DFT results

[PBEsol] monoclinic Pb10Al2Mg3S15 in Cm, two widely spaced dopants: lattice constant a = 6.844 Å, lattice constant b = 11.93 Å, lattice constant c = 16.93 Å, shortest distance between the two Al atoms = 7.734 Å
[r2SCAN] Ba2TaNbO6 in Fm-3m, In substituting for Ta, 1 in 4: lattice constant a = 8.229 Å, mean distance from the doped site to its 6 nearest neighbours = 2.134 Å, change in volume per atom = 1.174 %
[HSE06] LiO2Cl, S substituting for Cl in a sheet, 1 in 8: lattice constant a = 4.655 Å, height between the outermost atoms = 3.817 Å, mean distance from the doped site to its 2 nearest neighbours = 1.506 Å, change in area per atom = -0.535 %
[PBEsol] Pd3Te, slab model of the (110) surface, thickness ≈ 14 Å: lattice constant a = 5.185 Å, lattice constant b = 14.43 Å, mean distance to the nearest neighbour = 2.611 Å, height between the outermost atoms = 12.44 Å
[r2SCAN] rhombohedral Zr8C3N4O in R-3m, B_C, 1/6 substitution: lattice constant a = 6.577 Å, lattice constant c = 16.06 Å, mean distance from the doped site to its 6 nearest neighbours = 2.330 Å, change in volume per atom = 0.699 %
[r2SCAN] rhombohedral Nb3ZrC4 in R-3m: lattice constant a = 3.205 Å, lattice constant c = 31.44 Å
[r2SCAN] Pt6Pd2B in Fm-3m, Al substituting for Pt, 1 in 24: lattice constant a = 8.060 Å, mean distance from the doped site to its nearest neighbour = 2.367 Å, change in volume per atom = -0.244 %
[r2SCAN] Hf3Zn3N in Fd-3m, Ag substituting for Zn (6-fold site), 1 in 12: lattice constant a = 11.97 Å, mean distance from the doped site to its 6 nearest neighbours = 2.618 Å, change in volume per atom = 0.792 %
[r2SCAN] triclinic Mg2GaInZn4 in P-1: lattice constant a = 3.236 Å, lattice constant b = 4.766 Å, lattice constant c = 5.032 Å, density = 5.741 g/cm³, mean distance to the nearest neighbour = 2.728 Å, mean distance from Ga to its 12 nearest neighbours = 2.911 Å
[r2SCAN] α-silver gallium oxide in R-3m, Ge_O, 1/14 substitution: lattice constant a = 2.998 Å, lattice constant c = 19.67 Å, mean distance from the doped site to its 4 nearest neighbours = 2.516 Å, change in volume per atom = 6.048 %
[r2SCAN] hexagonal Bi3Ga3Zr10 in P-62m, Ta_Zr (next to 3 Bi, 3 Ga and 2 Zr), 10% Ta substitution: lattice constant a = 8.364 Å, lattice constant c = 5.715 Å, mean distance from the doped site to its 8 nearest neighbours = 2.905 Å, change in volume per atom = -1.782 %
[PBEsol] monoclinic Ni4Pt3Co in Cm, Pb_Pt (site 3 of 3), 1/12 substitution: lattice constant a = 15.29 Å, lattice constant b = 3.725 Å, lattice constant c = 3.606 Å, mean distance from the doped site to its 12 nearest neighbours = 2.672 Å, change in volume per atom = 1.480 %